formula & symmetry & system & theory & result \\
\hline
MnCrS2Br2 & - & freestanding sheet & GGA-PBEsol & electron work function 5.2 eV \\
β-disodium disulfide & No. 194 & -1% [0001] uniaxial strain & revPBE & calculated minimum direct energy gap 1.365 eV \\